DFT results

| Crystal | Space group | Case | Theory | Remark | Result |
|---|---|---|---|---|---|
| CoHfSi | Pnma, No. 62 | - | r²SCAN | - | density of states within about 0.4 eV of the Fermi energy 0.642 states/eV per atom |
| Cr₃Si | Pm3̄n, No. 223 | Pt-for-Si substitution (Pt(Si)), on 1 of 8 sublattice sites | r²SCAN | - | unit cell dimension a 4.502 angstrom; ⟨d_NN⟩ (dopant site, 12-fold coordination) 2.573 angstrom; per-atom volume change ΔV/V_0 1.490 % |
| Cu₃Zr₄(100) surface | I4/mmm, No. 139 | 8.0 Å thin film | r²SCAN | - | calculated band gap E_g 0.0 eV |
| MgZrRhZn | F-43m | - | WC | - | calculated band gap E_g 0.0 eV |
| MgV2Cl6 | C2/m | neutral Cl vacancy (next to 2 Mg and 1 V), 27-atom cell, from the pure elements | MS1 | not the ground state; doubtful: it includes the strain energy of another functional's geometry | formation energy 4.2 eV |
| Mg₂BaP₂O₈ | P3̄, No. 147 | - | PBEsol | - | average volume per atom 15 Å³ per atom |
| SnInPd₃(100) surface | C2/m, No. 12 | 14.6 Å thin film | r²SCAN | - | mean nearest-neighbor separation 2.674 angstrom; height difference between the highest and lowest nuclei in the film 12.95 angstrom; minimum interatomic distance 2.615 angstrom |
| Cu₂ScO₄ | C2/c, No. 15 | - | r2SCAN+D3(BJ)-ATM | - | spin polarization near the Fermi level 89.42 %; largest on-site spin moment 0.349 μ_B |
| GaIn₅Sb₆(100) surface | C2, No. 5 | 20.5 Å thin film | MACE-MPA-0 (machine-learned potential) | - | surface energy σ 0.4 J/m^2 |
| TiZrMgO₅(100) surface | C2/m, No. 12 | 10.0 Å thin film | WC | - | ionization potential (IP) 7.1 eV |
| Co₂NbMg(110) surface | P4/mmm, No. 123 | 6.4 Å thin film | r²SCAN | - | net magnetization 0.3 μ_B/atom |
| Ir₈BaP₄ | P1̄, No. 2 | S-for-P substitution (S(P)), on 1 of 8 sublattice sites | LDA | - | density of states within about 0.4 eV of the Fermi energy 0.442 states/eV per atom |
| La₄CaTe₅(100) surface | I4/mmm, No. 139 | 9.0 Å thin film | PBEsol | - | surface energy σ 0.8 J/m^2 |
| NiCo₃O₈ | R3̄m, No. 166 | neutral missing O atom (v(O)) (next to 2 Co and 1 Ni), cell size N_atoms = 24 | r2SCAN+rVV10 | doubtful: the cells may differ in a second way, such as a distortion that only some of them made, so their differences needn't come from the stated change | density of states within about 0.4 eV of the Fermi energy 0.356 states/eV per atom; spin polarization near the Fermi level -71.43 %; largest on-site spin moment 0.909 μ_B |
| GaSe | - | sheet | PBEsol | - | electron affinity χ 3.7 eV |
| Ga₂Sc₅N₇ | C2/m, No. 12 | - | MACE-MPA-0 (machine-learned potential) | - | bulk modulus 194 GPa |